[ωB97X-D3(BJ)] gaseous [InBr3]2, name: indium tribromide dimer: interatomic distance d(In-In) = 3.605 Å, shortest In–Br distance = 2.421 Å